spinel Mg2GeO4: theory against experiment

C11
- calculated, rigid-ion Morse (force field): 257.1 GPa
- calculated, DFT (r2SCAN): 302.2 GPa
- calculated, MACE-MPA-0 (machine-learned potential): 258.2 GPa
- calculated, hybrid DFT (HSE06): 298.9 GPa
- calculated, DFT (PBEsol): 281.1 GPa
- calculated, SevenNet-0 (machine-learned potential): 254.9 GPa
- measured: 300 GPa (spinel, single crystal, 298 K)

Density
- calculated, hybrid DFT (HSE06): 4.39 g/cm³
- calculated, r²SCAN+rVV10: 4.41 g/cm³
- calculated, DFT (PBE): 4.23 g/cm³
- calculated, DFT (PBEsol): 4.366 g/cm³
- calculated, PBE0: 4.39 g/cm³
- calculated, r²SCAN0: 4.48 g/cm³
- calculated, r²SCAN+U: 4.39 g/cm³
- calculated, r²SCANh: 4.42 g/cm³
- calculated, DFT (r2SCAN): 4.39 g/cm³
- calculated, r²SCAN+U+rVV10: 4.41 g/cm³
- measured: 4.389 g/cm³ (spinel, single crystal, 298 K)
- measured: 4.38 g/cm³ (spinel)